compound & symmetry & system & functional & remark & smallest-magnitude principal value of the ⁶⁹Ga hyperfine tensor [MHz] & ⁶⁹Ga A-tensor eigenvalue of intermediate magnitude [MHz] & largest-magnitude principal value of the ⁶⁹Ga hyperfine tensor [MHz] \\
\hline
wurtzite gallium mononitride & #186 & complex of calcium incorporated on the gallium sublattice and iron incorporated on the gallium sublattice, charge 0, spin 2, about Cs symmetry, nucleus: Ga with 4 N at 1.94 to 1.96 Å, 3.21 Å from the atom with the most spin, mean of 2 alike & HSE06 & the isotropic part lacks core polarization & 7.96 & 8.87 & 12.8 \\